{"compound": "acid hydrolysis of the Si–Cl bond in Si(SiH₃)₃–Cl (a cluster model of halogen-etched silicon) by H₃O⁺ in aqueous solution", "system": "1 explicit waters beyond the reactants, c(etchant) = 1 mol/L, direct, no adduct", "method": "ωB97M-V/C-PCM//B3LYP-D4", "remark": "this method missed its lab check; the change with temperature is unreliable; rough, as its top isn't a saddle; with so few waters the barrier may be far off", "lg(k/s⁻¹) per bond from Eyring theory at 80 °C and c(etchant) = 1 mol/L": -6.2, "lg(k/s⁻¹) per bond from Eyring theory at 160 °C and c(etchant) = 1 mol/L": -4.0}